DFT results

compound, case, method, remark, indium-115 quadrupolar coupling C_Q [MHz], electric field gradient asymmetry parameter
amorphous InGaZnO4 of low density (5.53 g/cm³), "In atom (bonded to 5 O; 2.59 Å from the defect) at interstitial H (charge -1; as a hydroxyl; nearest metals In at 2.6 Å, Ga at 2.6 Å, Ga at 3.1 Å, In at 3.3 Å and Ga at 3.4 Å)", DFT (r2SCAN), "such values missed their lab check, which had only other elements; a learned potential made the glass; metals trap two of the electrons, and in HSE06 such forms are almost never as stable as charge +1", -274, 0.54